an O vacancy near the interface of orthorhombic Hf0.5Zr0.5O2(100) on amorphous Al2O3, 3.4 Å into the amorphous Al2O3 from interface 1, at a site bonded to 3 Al | hybrid DFT (HSE06) (remark: one site in one model; shallow levels aren't counted; the defect moves or rebonds away from this site; a lower structure may be missing) | lowest-formation-energy charge state at the VBM of orthorhombic Hf₀.₅Zr₀.₅O₂ 2 e | favoured charge state with the Fermi level at the conduction band edge of orthorhombic Hf₀.₅Zr₀.₅O₂ 0.00 e